First-principles data

We ran PBE+D3(BJ) on TaNbSe2Te2 [P-6m2, No. 187] and found that its formation energy per atom is -0.57 eV/atom.
When the O(i)⁰ defect in hexagonal diamond Si [P63/mmc, No. 194] (36-atom supercell, elemental reference states) is calculated with MACE-MPA-0 (machine-learned potential), the defect formation enthalpy ΔHf is -2.61 eV.
We ran r²SCAN+D3(BJ) on the Zn2SiO4(010) surface [Pbam, No. 55] (14.0 Å slab) and found that its E_vac − E_VBM is 5.77 eV.
We ran MACE-MPA-0 (machine-learned potential) on CoNiAl2 [P21, No. 4] and found that its B0 is 156 GPa.
When the P(C) defect in Sr2Sc2CAs2 [P-6m2, No. 187] (1/4 substitution) is calculated with PBEsol, the N(E) within ~0.4 eV of EF is 0.385 states/eV per atom.
We ran HSE06+D3(BJ) on the K2Pb2Si2O7(10-10) surface [P-3, No. 147] (9.9 Å slab) and found that its computed Eg^dir is 4.367 eV.
We ran PBEsol on HfTiSi4 [F222, No. 22] (remark: doubtful: it includes the strain energy of another functional's geometry) and found that its formation energy per atom is -0.63 eV/atom.
When YSc2AlN4 [C2/m] is calculated with PBEsol (remark: doubtful: the gap is so narrow that the bands may be inverted), the mh* (harmonic average over directions) is 0.394 m_0.
When the P(C) defect (site 1 of 2) in 2H graphite (C) (1/36 substitution) is calculated with HSE06, the computed energy separation between the highest filled and lowest empty states is 0.000 eV.
When Cl substituting for O (6-fold site) in BaZrO3 [P63/mmc] (1 in 18) is calculated with PBEsol, the lattice constant a is 6.007 Å, the c lattice constant is 14.96 Å, the avg. dopant–NN distance (2 neighbors) is 2.840 Å and the ΔV_atom/V_atom is 2.859 %.
In the lab, the (100) surface of Sn (I41/amd) shows a work function of 4.4 eV ((100) face). When the beta-Sn(100) surface (14.8 Å slab) is calculated with PBEsol, the electron work function is 4.19 eV.
When a neutral Ta vacancy in Ta2O5 [C2/m] (28-atom cell) is calculated with PBE, the average outward movement of the atoms coordinating the defect site is 0.003 Å and the displacement d_max of the most displaced host atom is 0.794 Å.
When the Se(As) defect in Mg2AsH [P4/mmm, No. 123] (1/8 substitution) is calculated with PBEsol, the lattice constant a is 4.211 Å, the c lattice constant is 3.650 Å, the avg. dopant–NN distance (8 neighbors) is 2.855 Å and the ΔV_atom/V_atom is 0.605 %.
We ran PET-OMAD-S (machine-learned potential) on a sheet of α-GeSe [Pnma] (1 layer) (remark: doubtful: it includes the strain energy of another functional's geometry) and found that its formation energy per atom is -0.17 eV/atom.
When the GaAlP2(11-20) surface [R3m, No. 160] (5.8 Å slab) is calculated with PBE+D3(BJ) (remark: doubtful: it includes the strain energy of another functional's geometry), the specific surface energy is 1.13 J m⁻².
When the Mg5In(10-10) surface [P-62m, No. 189] (14.4 Å slab) is calculated with PET-OMat-S (machine-learned potential), the specific surface energy is 0.66 J m⁻².
When RuAg2 [Fm-3m, No. 225] is calculated with LDA, the N(EF) is 0.549 states/eV per atom, the mean Fermi speed is 2.579 10⁵ m/s, the spin polarisation near the Fermi level is -50.65 % and the maximum local spin moment is 1.514 μB.
We ran r2SCAN on Hf2Zr2Ni7Ge6 [Fmmm, No. 69] and found that its N(E) within ~0.4 eV of EF is 0.726 states/eV per atom.
We ran PBEsol+D3(BJ) on GeSi2N4 [P21/m, No. 11] and found that its computed VBM–CBM gap is 3.64 eV.
We ran SevenNet-l3i5 (machine-learned potential) on Ni6In2BiSb [Pmm2, No. 25] and found that its average volume per atom is 16.3 A^3/atom.
We ran PBE on NaLiNb2O6 [R3, No. 146] and found that its lattice constant a is 5.323 Å, its c lattice constant is 15.10 Å, its density ρ is 4.191 g/cm3, its mean nearest-neighbour distance is 1.972 Å and its average nearest-neighbor distance around Nb (CN = 3) is 1.895 Å.
We ran rev-vdW-DF2 on a two-dimensional (2D) nanosheet of MnFeSe2 [P-4m2, No. 115] (2-layer) and found that its N(E) within ~0.2 eV of EF is 0.877 states/eV per atom, its spin polarisation near the Fermi level is -9.17 % and its maximum local spin moment is 1.502 μB.
When a neutral Sn vacancy in Sn2Si3Ge5 [Cm] (30-atom cell, from the pure elements) is calculated with r²SCAN+rVV10 (remark: doubtful), the defect formation enthalpy ΔHf is 2.67 eV.
Measurements on ZnGeN2 (Pna21) find a band gap of 3.3 eV (approximate value). When ZnGeN2 [R-3m, No. 166] is calculated with r²SCAN+rVV10, the computed largest energy gap near the Fermi level is 1.250 eV and the computed energy separation between the highest filled and lowest empty states is 1.250 eV.